First-principles data

r²SCAN+rVV10 predicts that NaHTe (space group P21/m) has a bulk elastic modulus of 17 GPa.

r2SCAN meta-GGA gives Pd6HfO8 (space group Fm-3m) a bulk elastic modulus of 171 GPa.

r2SCAN meta-GGA gives ordered Sr0.5Ca0.5O (space group R-3m) a bulk elastic modulus of 104 GPa.

r2SCAN meta-GGA predicts that BeCu6PdNi (space group I4mm) has a bulk elastic modulus of 171 GPa.